Simulation summary

formula, system, theory, remark, log10 of the reverse rate constant in s⁻¹ at 250 °C
"clean NiSi(010) facet (space group No. 62 in the Pnma setting, shortest lattice vector b)", "reaction Ru(tmm)(CO)3 → Ru(tmm)(CO)2* + CO* (with further changes of bonds; Ru(tmm)(CO)3 = tricarbonyl(trimethylenemethane)ruthenium), 1.13 nm² cell, gas at 10 Pa", transition-state theory on rev-vdW-DF2//r2SCAN+rVV10, "this method missed its lab check on sticking probabilities; a lower, reacted state exists; other bonds change too; the slab has a lower form", 7.0
bare platinum(111), "reaction MoO2Br2 → MoO2Br* + Br*, 1.07 nm² cell, gas at 10 Pa", transition-state theory on rev-vdW-DF2//r2SCAN+rVV10, this method missed its lab check on sticking probabilities; its electronic state is in doubt, 2.0